At the DFT-PBEsol level, rutile TiO2 ((101) film strained 25% of the way to the lattice of WO2, space group P1, the ideal rutile cell's axes, single domain at 0 K and fixed strain) (remark: the same calculation in r2SCAN+rVV10 missed its lab check; its symmetry isn't settled; undoped rutile TiO2 comes out much too soft) shows a static relative permittivity εr (lowest principal value) of 170, a second-largest principal static dielectric constant of 204 and an ε_static (largest eigenvalue) of 620.
At the r2SCAN+rVV10 with PBEsol's Born charges and ε∞ level, the Ruddlesden-Popper form of Sr4Ti3O10 ((001) film at +2% biaxial strain, space group Aea2, the ideal Ruddlesden-Popper cell's axes a ≤ b, single domain at 0 K and fixed strain) (remark: this method missed its lab check; the cell is polar, so this may be a frozen ferroelectric's response) shows a static relative permittivity εr (lowest principal value) of 29.3, a second-largest principal static dielectric constant of 65.8 and an ε_static (largest eigenvalue) of 121.
According to DFT (LDA), Ruddlesden-Popper Ca2HfO4 ((001) film at -2% biaxial strain, space group Pbca, the ideal Ruddlesden-Popper cell's axes a ≤ b, single domain at 0 K and fixed strain) (remark: not checked against measurements) has a static relative permittivity εr (lowest principal value) of 15.3, a second-largest principal static dielectric constant of 19.2 and an ε_static (largest eigenvalue) of 21.0.
According to DFT (LDA), a rutile cell of 16 TiO2 formula units in which 1 Be and 2 Ta occupy Ti sites (lowest arrangement found, stress-free, space group Cm, the ideal rutile cell's axes a ≤ b, single domain at 0 K and fixed strain) (remark: the same calculation in r2SCAN+rVV10 missed its lab check; the rutile cell is partly reconstructed; the rutile cell can't hold a distortion that may lower it; the cell is polar, so this may be a frozen ferroelectric's response; undoped rutile TiO2 comes out much too soft) has a static relative permittivity εr (lowest principal value) of 94.3, a second-largest principal static dielectric constant of 108 and an ε_static (largest eigenvalue) of 173.
According to DFT (LDA), a periodic (100) heterostructure of rutile-structured TiO2 and SiO2 (5 and 1 cation planes in turn, stress-free, space group P2/m, the ideal rutile cell's axes, single domain at 0 K and fixed strain) (remark: the same calculation in r2SCAN+rVV10 missed its lab check; undoped rutile TiO2 comes out much too soft) has a static relative permittivity εr (lowest principal value) of 46.4, a second-largest principal static dielectric constant of 75.7 and an ε_static (largest eigenvalue) of 168.
According to r2SCAN+rVV10 with PBEsol's Born charges and ε∞, Sn-alloyed anatase TiO2 with 3 Sn on the Ti sublattice per 8 formula units (one quasi-random cell, stress-free, space group P2, the ideal anatase cell's axes a ≤ b, single domain at 0 K and fixed strain) (remark: this method missed its lab check) has a static relative permittivity εr (lowest principal value) of 17.8, a second-largest principal static dielectric constant of 38.5 and an ε_static (largest eigenvalue) of 48.0.
At the r2SCAN+rVV10 with PBEsol's Born charges and ε∞ level, gadolinium-doped TiO2 anatase (2 Gd in place of titanium and 1 vacant oxygen site in 12 formula units) (lowest arrangement found, stress-free, space group P1, the ideal anatase cell's axes a ≤ b, single domain at 0 K and fixed strain) (remark: this method missed its lab check; the anatase cell is partly reconstructed) shows a static relative permittivity εr (lowest principal value) of 24.5, a second-largest principal static dielectric constant of 26.9 and an ε_static (largest eigenvalue) of 37.1.
At the DFT (LDA) level, a (111) superlattice of perovskite SrTiO3 and CaZrO3 (2 and 2 cation planes in turn, stress-free, space group R3, pseudocubic axes a ≤ b ≤ c, single domain at 0 K and fixed strain) (remark: the same calculation in r2SCAN+rVV10 missed its lab check; the cell is polar, so this may be a frozen ferroelectric's response; omits the quantum motion that keeps real SrTiO3 non-polar) shows a static relative permittivity εr (lowest principal value) of 34.3, a second-largest principal static dielectric constant of 35.2 and an ε_static (largest eigenvalue) of 35.4.
At the DFT-PBEsol level, a rutile TiO2 supercell (8 formula units) containing 1 oxygen vacancy and 2 Bi substituting for Ti (lowest arrangement found, stress-free, space group Cm, the ideal rutile cell's axes a ≤ b, single domain at 0 K and fixed strain) (remark: the same calculation in r2SCAN+rVV10 missed its lab check; the cell is polar, so this may be a frozen ferroelectric's response; undoped rutile TiO2 comes out much too soft) shows a static relative permittivity εr (lowest principal value) of 19.9, a second-largest principal static dielectric constant of 39.6 and an ε_static (largest eigenvalue) of 43.5.
According to DFT-PBEsol, a periodic (111) heterostructure of alternating SrTiO3 and BaTiO3 perovskite layers (1 and 1 cation planes in turn, stress-free, space group R3m, pseudocubic axes a ≤ b ≤ c, single domain at 0 K and fixed strain) (remark: the same calculation in r2SCAN+rVV10 missed its lab check; functionals disagree over twofold along one direction; the cell is polar, so this may be a frozen ferroelectric's response; omits the quantum motion that keeps real SrTiO3 non-polar) has a static relative permittivity εr (lowest principal value) of 63.3, a second-largest principal static dielectric constant of 136 and an ε_static (largest eigenvalue) of 136.
At the r2SCAN+rVV10 with PBEsol's Born charges and ε∞ level, LaInO3 in its perovskite form (stress-free, space group Pnma, pseudocubic axes a ≤ b ≤ c, single domain at 0 K and fixed strain) shows a static relative permittivity εr (lowest principal value) of 22.2, a second-largest principal static dielectric constant of 24.0 and an ε_static (largest eigenvalue) of 27.2.
At the DFT (LDA) level, rutile-type TiO2 ((111) film strained 25% of the way to the lattice of RhO2, space group Cmmm, the ideal rutile cell's axes a ≤ b, single domain at 0 K and fixed strain) (remark: the same calculation in r2SCAN+rVV10 missed its lab check; undoped rutile TiO2 comes out much too soft) shows a static relative permittivity εr (lowest principal value) of 139, a second-largest principal static dielectric constant of 268 and an ε_static (largest eigenvalue) of 334.